Within rev-vdW-DF2, intermetallic Cr<sub>2</sub>Ni<sub>5</sub>Pt [I4/mmm] is found to have a density of states within about 0.4 eV of the Fermi level of 1.272 states/eV per atom and a largest spin moment on one atom of 2.299 μB.

Si [Cmmm] was studied in WC, where its density of states within about 0.4 eV of the Fermi level equals 0.365 states/eV per atom.

Zn2Sn2AsBi2Sb [P1] was studied in PBEsol, where its density of states within about 0.4 eV of the Fermi level equals 0.100 states/eV per atom, its highest zone-centre vibration of the computed cell equals 230.7 cm⁻¹ and its energy of mixing from Zn2Sn2AsSb3 and Zn2Sn2AsBi3 in the C2 structure equals -0.597 meV/atom.

intermetallic V<sub>9</sub>Ti<sub>2</sub>Re [Cmmm] was studied in rMS-RPBEl, where its density of states within about 0.4 eV of the Fermi level equals 1.451 states/eV per atom.

antiperovskite Mn<sub>4</sub>N [Pm-3m] was studied in HISS, where its density of states within about 0.4 eV of the Fermi level equals 0.495 states/eV per atom, its spin polarisation near the Fermi level equals -76.41 % and its largest spin moment on one atom equals 4.213 μB. Measurements on it find an ordered moment of 0.9 μB (for Mn, face-centre site).

Within r2SCAN+rVV10, Sc<sub>2</sub>MnAgC (scandium manganese silver carbide) [P4/mmm] (+1.5% uniaxial strain along [001]) is found to have a density of states within about 0.4 eV of the Fermi level of 0.481 states/eV per atom and a largest spin moment on one atom of 3.170 μB.

Mo2Pt2Se7Te [P3m1] was studied in PBEsol+SOC, where its density of states within about 0.4 eV of the Fermi level equals 0.535 states/eV per atom.

Within rMS-RPBEl, IrGaO<sub>4</sub> (iridium gallium oxide) [I4<sub>1</sub>md] is found to have a density of states within about 0.4 eV of the Fermi level of 0.384 states/eV per atom.

VMo<sub>2</sub>S<sub>4</sub> (vanadium molybdenum sulfide) [C2/m] was studied in HSE06 (remark: not the ground state), where its density of states within about 0.4 eV of the Fermi level equals 0.189 states/eV per atom, its spin polarisation near the Fermi level equals 2.01 % and its largest spin moment on one atom equals 2.484 μB.

intermetallic HfPd<sub>2</sub>Al [P4/mmm] was studied in LDA (VWN), where its density of states within about 0.4 eV of the Fermi level equals 0.634 states/eV per atom.

Within r2SCAN-L, Ti3AgN2 [P6_3/mmc] (remark: doubtful: the average over energy may be far from the value at the Fermi level itself, and can even change the other way) is found to have a density of states within about 0.4 eV of the Fermi level of 0.627 states/eV per atom.

TaNiGe (tantalum nickel germanide) [Pnma] was studied in r2SCAN, where its density of states within about 0.4 eV of the Fermi level equals 0.524 states/eV per atom, its shear modulus (Hill average) equals 82.03 GPa, its Young's modulus (Hill average) equals 218.7 GPa, its Poisson's ratio (Hill average) equals 0.333, its longitudinal speed of sound in a polycrystal equals 5.147 km/s and its transverse speed of sound in a polycrystal equals 2.577 km/s.

Co3Al [Pm-3m] was studied in PBEsol, where its density of states within about 0.4 eV of the Fermi level equals 1.475 states/eV per atom, its spin polarisation near the Fermi level equals -65.20 %, its highest zone-centre vibration of the computed cell equals 374.0 cm⁻¹ and its largest spin moment on one atom equals 1.317 μB.

BaScP (barium scandium phosphide) [P4/nmm] was studied in MS-PBEl, where its density of states within about 0.4 eV of the Fermi level equals 0.880 states/eV per atom.

Pb<sub>3</sub>La<sub>4</sub>GeO<sub>4</sub> [I4mm] was studied in HSE12s+SOC (remark: doubtful), where its density of states within about 0.4 eV of the Fermi level equals 0.226 states/eV per atom.

Within PBEsol, intermetallic Nb<sub>2</sub>VAu<sub>2</sub> [Fmmm] (remark: doubtful: it relaxed to a cell whose proportions differ from the given one's by over 8%) is found to have a density of states within about 0.4 eV of the Fermi level of 0.726 states/eV per atom.

Pt<sub>4</sub>AlGa<sub>3</sub>Ge<sub>4</sub> (platinum aluminum gallium germanide) [P-43m] (-1% uniaxial strain along [001]) was studied in HSE06, where its density of states within about 0.4 eV of the Fermi level equals 0.255 states/eV per atom, its energy relative to the unstrained cell equals 0.306 meV/atom and its uniaxial stress, positive in tension equals -0.561 GPa.

Within PBEsol, Ba2Cl5 [Ibam] is found to have a density of states within about 0.4 eV of the Fermi level of 0.208 states/eV per atom, a shear modulus (Hill average) of 17.40 GPa, a Young's modulus (Hill average) of 44.88 GPa, a Poisson's ratio (Hill average) of 0.290, a longitudinal speed of sound in a polycrystal of 3.839 km/s and a transverse speed of sound in a polycrystal of 2.088 km/s.

Sc<sub>2</sub>Te<sub>2</sub>S [C2/c] was studied in WC, where its density of states within about 0.4 eV of the Fermi level equals 0.121 states/eV per atom.

Within PBEsol, intermetallic Mn<sub>3</sub>Fe<sub>5</sub> [R32] (remark: doubtful: the cell isn't fully relaxed) is found to have a density of states within about 0.4 eV of the Fermi level of 1.606 states/eV per atom, a spin polarisation near the Fermi level of 5.22 %, a shear modulus (Hill average) of 93.97 GPa, a Young's modulus (Hill average) of 249.4 GPa, a highest zone-centre vibration of the computed cell of 351.1 cm⁻¹ and a largest spin moment on one atom of 1.496 μB.

Within AM05, CuS [P63mc] (+2.4% biaxial strain in the (0001) plane) is found to have a density of states within about 0.4 eV of the Fermi level of 0.816 states/eV per atom.

Within HSE06, Pd2InF8 [C2/m] (-0.5% uniaxial strain along [010]) is found to have a density of states within about 0.4 eV of the Fermi level of 0.114 states/eV per atom, an energy relative to the unstrained cell of 0.141 meV/atom and a uniaxial stress, positive in tension of -0.619 GPa.

PbSi<sub>2</sub>Ge<sub>3</sub> [P3m1] (on the lattice of SnSi2Ge3) was studied in r2SCAN, where its density of states within about 0.4 eV of the Fermi level equals 0.167 states/eV per atom.

Ca10MgCd [I4/mmm] was studied in PBEsol, where its density of states within about 0.4 eV of the Fermi level equals 1.058 states/eV per atom, its shear modulus (Hill average) equals 11.30 GPa, its Young's modulus (Hill average) equals 28.66 GPa, its highest zone-centre vibration of the computed cell equals 205.9 cm⁻¹, its energy of mixing from Ca5Mg and Ca5Cd in the P4/mmm structure equals 2.375 meV/atom and its Poisson's ratio (Hill average) equals 0.268.

Within HISS, Sr<sub>2</sub>CaPd<sub>3</sub>Si<sub>6</sub> (strontium calcium palladium silicide) [C2/m] is found to have a density of states within about 0.4 eV of the Fermi level of 0.207 states/eV per atom.

intermetallic PtAu<sub>4</sub> [I4/m] was studied in r2SCAN (remark: doubtful), where its density of states within about 0.4 eV of the Fermi level equals 0.349 states/eV per atom.

Within HSE06, intermetallic Mo<sub>2</sub>WRu<sub>3</sub>Ni<sub>6</sub> [C2/m] (-2.4% biaxial strain in the (001) plane) is found to have a density of states within about 0.4 eV of the Fermi level of 0.530 states/eV per atom, an energy relative to the unstrained cell of 27.03 meV/atom and a mean in-plane stress, positive in tension of -15.40 GPa.

In5AlN3P3 [P3m1] was studied in TM, where its density of states within about 0.4 eV of the Fermi level equals 0.065 states/eV per atom.

Within PBEsol, Fe<sub>3</sub>N<sub>2</sub> (iron nitride) [I4/mmm] (+1.5% uniaxial strain along [100]) (remark: not the ground state) is found to have a density of states within about 0.4 eV of the Fermi level of 1.113 states/eV per atom, a highest zone-centre vibration of the computed cell of 667.8 cm⁻¹, a largest spin moment on one atom of 2.106 μB, an energy relative to the unstrained cell of 1.225 meV/atom and a uniaxial stress, positive in tension of 3.105 GPa.

Within r2SCAN+rVV10, intermetallic Ti<sub>2</sub>NbNi [Cmmm] is found to have a density of states within about 0.4 eV of the Fermi level of 1.091 states/eV per atom.

Within r2SCAN, TiNb<sub>3</sub>B<sub>4</sub> (titanium niobium boride) [Cm] is found to have a density of states within about 0.4 eV of the Fermi level of 0.272 states/eV per atom, a highest zone-centre vibration of the computed cell of 657.9 cm⁻¹ and an energy of mixing from NbB and TiB in the Cmcm structure of -14.20 meV/atom.

Ti<sub>8</sub>Pb<sub>3</sub>Ge (titanium lead germanide) [Imm2] was studied in r2SCAN, where its density of states within about 0.4 eV of the Fermi level equals 0.890 states/eV per atom and its energy of mixing from Ti2Ge and Ti2Pb in the P63/mmc structure equals 15.33 meV/atom.